Relaxed structures from a DFT study of the etch step (*N)2SiF2 + HCl(g) → (*N)SiClF2 + *NH (HCl breaking the Si-N back bond; once the site has reacted with 1 HF) on amorphous Si3N4 with 4.3 NH2 and 4.3 NH per nm²

They can include metastable forms, forms that only their symmetry keeps from distorting, and reference structures, such as a clean host or a free molecule. Many lattices were held, and may come from another functional. Learned potentials proposed many of the starting structures, and made any amorphous part.

A slab (1 Cl, 2 F, 28 H, 45 N and 31 Si atoms), relaxed in r2SCAN+rVV10 with the first 39 atoms held:
107
Lattice="10.7284 0 0 0.5929 10.8538 0 0 0 25" pbc="T T F"
H 2.188 4.547 6
H 5.754 2.33 6.18
H 10.494 4.261 6.169
H 3.997 7.335 6.398
H 6.981 8.052 6.418
H 3.483 2.948 6.589
H 6.258 10.457 6.727
H 5.228 4.859 6.786
Si 1.007 4.577 6.898
H 1.956 8.568 7.009
H 10.335 1.802 7.179
N 3.734 6.919 7.282
Si 5.192 1.868 7.478
N 3.711 2.662 7.536
N 8.811 6.255 7.483
H 2.967 10.382 7.474
N 5.474 0.144 7.553
H 8.732 0.884 7.606
H 11.187 8.916 7.608
N 0.959 6.191 7.706
Si 7.428 7.49 7.714
N 8.138 0.096 7.828
Si 4.791 5.75 7.882
Si 2.231 7.385 7.867
N 10.335 8.554 8.019
N 1.193 3.546 8.275
Si 10.277 6.88 8.401
N 3.258 10.443 8.433
Si 10.619 2.415 8.501
N 6.178 6.616 8.522
Si 6.697 0.455 8.707
N 6.376 2.136 8.839
Si 2.889 3.427 8.774
Si 9.291 9.658 8.783
Si 8.696 4.95 8.914
N 7.897 8.588 8.904
N 9.094 3.269 8.985
N 3.942 4.813 9.137
N 2.371 7.853 9.543
Si 2.254 0.783 9.639
N 0.54 1.154 9.582
Si 3.5 9.257 9.626
Si 7.471 3.046 9.839
N 9.816 5.961 9.789
N 7.27 4.75 9.861
N 3.056 2.266 10.005
N 4.993 8.62 9.986
Si 6.656 8.914 10.048
Si 6.444 6.206 10.212
N 7.112 10.533 10.343
N 9.659 10.455 10.297
Si 3.948 5.09 10.823
N 3.449 10.549 10.829
Si 10.492 0.289 10.887
Si 1.983 7.087 11.124
N 7.082 7.575 11.077
N 5.027 6.285 11.244
N 2.323 5.333 11.323
N 7.707 2.558 11.476
Si 10.047 5.793 11.452
Si 8.44 10.335 11.514
Si 3.716 2.439 11.582
N 4.683 3.787 11.566
Si 4.719 7.936 11.601
N 0.996 9.782 11.696
N 0.407 7.09 11.786
N 10.534 4.149 11.874
N 4.789 1.262 12.195
N 10.195 1.394 12.158
N 3.059 8.013 12.162
Si 4.509 10.656 12.216
Si 9.333 2.863 12.317
Si 1.461 4.172 12.331
N 8.987 8.877 12.395
H 5.152 3.983 12.453
N 8.696 5.995 12.472
Si 7.94 7.514 12.54
Si 10.673 8.622 12.481
N 5.396 9.235 12.52
Si 6.471 1.807 12.568
N 2.315 2.681 12.637
N 7.399 0.409 12.886
Si 2.196 9.43 12.895
H 10.193 0.913 13.052
H 8.922 5.68 13.42
H 5.807 9.049 13.437
N 3.215 10.74 13.432
H 7.916 10.712 13.731
Si 2.234 1.482 13.887
N 6.149 2.878 13.862
H 2.162 5.85 13.889
N 0.919 8.857 13.913
N 9.035 3.117 13.979
N 1.598 5.003 14
N 7.073 7.625 14.039
H 6.489 6.817 14.235
H 6.957 3.312 14.294
H 5.425 2.619 14.52
H 9.401 3.922 14.483
H 0.68 5.344 14.471
H 8.954 2.319 14.593
F 0.861 1.573 14.674
H 2.072 4.415 14.686
H 0.932 8.229 14.706
H 7.729 7.69 14.817
F 3.294 1.961 14.99
Cl 9.954 6.065 15.431

A slab (2 F, 27 H, 45 N and 31 Si atoms), relaxed in r2SCAN+rVV10 with the first 39 atoms held:
105
Lattice="10.7284 0 0 0.5929 10.8538 0 0 0 25" pbc="T T F"
H 2.188 4.547 6
H 5.754 2.33 6.18
H 10.494 4.261 6.169
H 3.997 7.335 6.398
H 6.981 8.052 6.418
H 3.483 2.948 6.589
H 6.258 10.457 6.727
H 5.228 4.859 6.786
Si 1.007 4.577 6.898
H 1.956 8.568 7.009
H 10.335 1.802 7.179
N 3.734 6.919 7.282
Si 5.192 1.868 7.478
N 3.711 2.662 7.536
N 8.811 6.255 7.483
H 2.967 10.382 7.474
N 5.474 0.144 7.553
H 8.732 0.884 7.606
H 11.187 8.916 7.608
N 0.959 6.191 7.706
Si 7.428 7.49 7.714
N 8.138 0.096 7.828
Si 4.791 5.75 7.882
Si 2.231 7.385 7.867
N 10.335 8.554 8.019
N 1.193 3.546 8.275
Si 10.277 6.88 8.401
N 3.258 10.443 8.433
Si 10.619 2.415 8.501
N 6.178 6.616 8.522
Si 6.697 0.455 8.707
N 6.376 2.136 8.839
Si 2.889 3.427 8.774
Si 9.291 9.658 8.783
Si 8.696 4.95 8.914
N 7.897 8.588 8.904
N 9.094 3.269 8.985
N 3.942 4.813 9.137
N 2.371 7.853 9.543
Si 2.256 0.785 9.637
N 0.538 1.149 9.577
Si 3.499 9.254 9.626
Si 7.468 3.049 9.831
N 9.809 5.968 9.785
N 7.272 4.751 9.868
N 3.06 2.263 10.001
N 4.998 8.623 9.993
Si 6.661 8.91 10.053
Si 6.442 6.206 10.21
N 9.662 10.441 10.303
N 7.116 10.531 10.347
Si 3.937 5.09 10.83
N 3.445 10.55 10.828
Si 10.494 0.292 10.884
Si 1.994 7.067 11.134
N 7.103 7.565 11.079
N 5.03 6.284 11.245
N 2.323 5.328 11.345
Si 10.073 5.774 11.439
N 7.702 2.563 11.471
Si 8.441 10.328 11.516
Si 3.706 2.442 11.584
N 4.691 3.782 11.556
Si 4.713 7.936 11.602
N 0.99 9.796 11.715
N 10.538 4.126 11.796
N 0.404 7.099 11.761
N 10.194 1.399 12.149
N 4.793 1.263 12.19
N 3.061 8.026 12.153
Si 4.508 10.66 12.211
Si 9.343 2.875 12.253
Si 1.444 4.179 12.424
N 8.987 8.874 12.425
Si 6.466 1.804 12.548
H 5.127 3.993 12.453
N 8.766 6.021 12.513
Si 7.95 7.504 12.549
Si 10.682 8.616 12.469
N 5.406 9.238 12.512
N 2.329 2.668 12.643
N 7.406 0.414 12.881
Si 2.208 9.432 12.886
H 10.152 0.921 13.042
H 8.655 5.346 13.263
N 3.226 10.735 13.437
H 5.737 9.052 13.456
H 7.915 10.722 13.728
Si 2.235 1.485 13.895
N 6.174 2.86 13.863
N 9.056 3.261 13.923
N 0.932 8.832 13.913
N 1.294 4.748 14.05
N 7.056 7.579 14.038
H 0.836 5.645 14.167
H 6.92 3.414 14.259
H 6.538 6.747 14.298
H 9.927 3.576 14.352
H 8.688 2.505 14.491
H 5.426 2.645 14.509
H 2.13 4.725 14.622
H 1.062 8.141 14.639
F 0.849 1.52 14.668
H 7.599 7.886 14.836
F 3.292 1.926 15.017

A slab (1 Cl, 2 F, 28 H, 45 N and 31 Si atoms), relaxed in r2SCAN+rVV10 with the first 39 atoms held:
107
Lattice="10.7284 0 0 0.5929 10.8538 0 0 0 25" pbc="T T F"
H 2.188 4.547 6
H 5.754 2.33 6.18
H 10.494 4.261 6.169
H 3.997 7.335 6.398
H 6.981 8.052 6.418
H 3.483 2.948 6.589
H 6.258 10.457 6.727
H 5.228 4.859 6.786
Si 1.007 4.577 6.898
H 1.956 8.568 7.009
H 10.335 1.802 7.179
N 3.734 6.919 7.282
Si 5.192 1.868 7.478
N 3.711 2.662 7.536
N 8.811 6.255 7.483
H 2.967 10.382 7.474
N 5.474 0.144 7.553
H 8.732 0.884 7.606
H 11.187 8.916 7.608
N 0.959 6.191 7.706
Si 7.428 7.49 7.714
N 8.138 0.096 7.828
Si 4.791 5.75 7.882
Si 2.231 7.385 7.867
N 10.335 8.554 8.019
N 1.193 3.546 8.275
Si 10.277 6.88 8.401
N 3.258 10.443 8.433
Si 10.619 2.415 8.501
N 6.178 6.616 8.522
Si 6.697 0.455 8.707
N 6.376 2.136 8.839
Si 2.889 3.427 8.774
Si 9.291 9.658 8.783
Si 8.696 4.95 8.914
N 7.897 8.588 8.904
N 9.094 3.269 8.985
N 3.942 4.813 9.137
N 2.371 7.853 9.543
Si 2.272 0.788 9.631
N 0.554 1.153 9.564
Si 3.5 9.253 9.629
Si 7.46 3.058 9.826
N 9.804 5.967 9.794
N 7.269 4.754 9.861
N 3.071 2.266 10.001
N 5 8.628 9.997
Si 6.662 8.909 10.053
Si 6.439 6.211 10.214
N 7.118 10.534 10.342
N 9.665 10.473 10.284
Si 3.933 5.089 10.833
N 3.452 10.556 10.824
Si 10.518 0.276 10.852
Si 1.992 7.066 11.143
N 7.097 7.569 11.078
N 5.022 6.285 11.235
N 2.319 5.321 11.364
N 7.712 2.592 11.485
Si 10.043 5.793 11.458
Si 8.449 10.344 11.498
Si 3.715 2.444 11.585
N 4.701 3.784 11.559
Si 4.722 7.933 11.61
N 1.002 9.783 11.68
N 10.51 4.135 11.834
N 0.4 7.096 11.769
N 10.231 1.392 12.118
N 4.801 1.262 12.189
Si 9.36 2.848 12.172
N 3.064 8.028 12.151
Si 4.512 10.659 12.208
N 8.991 8.898 12.375
H 5.11 4.015 12.464
Si 1.441 4.181 12.451
N 8.723 6.032 12.523
Si 10.678 8.626 12.454
N 5.41 9.241 12.521
Si 6.462 1.82 12.572
N 2.336 2.67 12.639
Si 7.934 7.541 12.563
N 7.436 0.442 12.873
Si 2.207 9.433 12.877
H 10.139 0.879 12.989
H 8.771 5.596 13.446
N 3.225 10.737 13.426
H 5.654 9.023 13.486
H 7.89 10.716 13.692
Si 2.249 1.484 13.891
N 6.172 2.817 13.914
N 0.918 8.865 13.895
N 9.163 2.921 13.994
N 1.24 4.665 14.085
N 7.084 7.65 14.052
H 8.653 2.105 14.339
H 6.732 3.555 14.334
H 0.588 5.401 14.326
H 10.109 2.887 14.391
H 5.368 2.606 14.491
H 8.707 3.767 14.488
H 7.024 6.767 14.566
F 0.85 1.509 14.655
H 2.045 4.699 14.697
H 1.019 8.211 14.658
H 7.478 8.326 14.698
F 3.293 1.921 15.018
Cl 7.974 5.034 15.629

A slab (2 F, 27 H, 45 N and 31 Si atoms), relaxed in r2SCAN+rVV10 with the first 39 atoms held:
105
Lattice="10.7284 0 0 0.5929 10.8538 0 0 0 25" pbc="T T F"
H 2.188 4.547 6
H 5.754 2.33 6.18
H 10.494 4.261 6.169
H 3.997 7.335 6.398
H 6.981 8.052 6.418
H 3.483 2.948 6.589
H 6.258 10.457 6.727
H 5.228 4.859 6.786
Si 1.007 4.577 6.898
H 1.956 8.568 7.009
H 10.335 1.802 7.179
N 3.734 6.919 7.282
Si 5.192 1.868 7.478
N 3.711 2.662 7.536
N 8.811 6.255 7.483
H 2.967 10.382 7.474
N 5.474 0.144 7.553
H 8.732 0.884 7.606
H 11.187 8.916 7.608
N 0.959 6.191 7.706
Si 7.428 7.49 7.714
N 8.138 0.096 7.828
Si 4.791 5.75 7.882
Si 2.231 7.385 7.867
N 10.335 8.554 8.019
N 1.193 3.546 8.275
Si 10.277 6.88 8.401
N 3.258 10.443 8.433
Si 10.619 2.415 8.501
N 6.178 6.616 8.522
Si 6.697 0.455 8.707
N 6.376 2.136 8.839
Si 2.889 3.427 8.774
Si 9.291 9.658 8.783
Si 8.696 4.95 8.914
N 7.897 8.588 8.904
N 9.094 3.269 8.985
N 3.942 4.813 9.137
N 2.371 7.853 9.543
Si 2.255 0.785 9.637
N 0.538 1.15 9.578
Si 3.499 9.254 9.627
Si 7.468 3.049 9.832
N 9.809 5.969 9.785
N 7.272 4.751 9.867
N 3.06 2.263 10.001
N 4.998 8.624 9.996
Si 6.662 8.909 10.053
Si 6.442 6.206 10.21
N 9.662 10.443 10.303
N 7.116 10.53 10.346
Si 3.937 5.09 10.83
N 3.443 10.549 10.828
Si 10.494 0.292 10.885
Si 1.995 7.066 11.134
N 7.104 7.565 11.079
N 5.031 6.283 11.247
N 2.322 5.326 11.344
Si 10.072 5.772 11.438
N 7.703 2.564 11.472
Si 8.441 10.326 11.514
Si 3.707 2.441 11.583
N 4.691 3.781 11.555
Si 4.715 7.934 11.604
N 0.989 9.796 11.715
N 10.537 4.124 11.791
N 0.405 7.096 11.761
N 4.794 1.263 12.19
N 10.197 1.4 12.15
N 3.061 8.026 12.152
Si 4.508 10.659 12.209
Si 9.343 2.874 12.255
Si 1.443 4.176 12.421
N 8.988 8.873 12.422
Si 6.467 1.803 12.548
H 5.126 3.995 12.452
N 8.762 6.017 12.509
Si 7.951 7.503 12.549
Si 10.682 8.615 12.467
N 5.405 9.237 12.516
N 2.329 2.666 12.642
N 7.406 0.413 12.879
Si 2.208 9.431 12.885
H 10.147 0.919 13.042
H 8.658 5.342 13.262
N 3.226 10.733 13.437
H 5.713 9.047 13.467
H 7.921 10.724 13.728
Si 2.234 1.484 13.894
N 6.176 2.856 13.866
N 9.057 3.268 13.923
N 0.934 8.827 13.912
N 1.282 4.743 14.048
N 7.066 7.571 14.042
H 0.832 5.645 14.161
H 6.917 3.418 14.259
H 9.93 3.578 14.35
H 6.612 6.715 14.34
H 8.679 2.521 14.497
H 5.421 2.653 14.506
H 2.109 4.71 14.632
H 1.067 8.132 14.633
F 0.849 1.519 14.668
H 7.574 7.961 14.825
F 3.29 1.925 15.018
